crystal  space group  case  method  remark  result
GeSi<sub>2</sub>N<sub>4</sub>  P2<sub>1</sub>/m, no. 11  -1.6% biaxial strain in the (001) plane  DFT (PBE)  doubtful  strain energy 7.704 meV atom⁻¹
hcp Ru  -  +2.25% biaxial strain in the (0001) plane, other dimensions held  PET-MAD-S 1.6 (machine-learned potential)  -  strain energy 24.98 meV atom⁻¹; mean in-plane normal stress in the tension-positive convention 12.59 GPa
Fe2Co3Ni3  P-4m2  -1.6% biaxial strain in the (001) plane  MEAM (force field)  -  strain energy 5.080 meV atom⁻¹; mean in-plane normal stress in the tension-positive convention -4.645 GPa
zinc-blende BeS  F-43m, no. 216  -0.75% uniaxial strain along [001]  DFT (LDA)  -  strain energy 0.370 meV atom⁻¹; uniaxial normal stress (compression negative) -0.950 GPa